First-principles data

a V_O–2H complex near the Al₂O₃/Al₀.₂₅Ga₀.₇₅N(0001) interface (0.8 Å deep in a-Al₂O₃ on Ga-face Al₀.₂₅Ga₀.₇₅N (0001), interface 1) was studied in r²SCAN (remark: one site in one model; a nearby site is lower; a lower state of another sort isn't counted; a lower structure may be missing; the passivant doesn't stay bonded at the defect; includes a wider rearrangement of the stack; its depth differs with its charge; not checked against measurements), where its binding energy (positive if bound) relative to 2 free H atoms (Fermi level at the VBM of Al0.25Ga0.75N) equals 7.06 eV.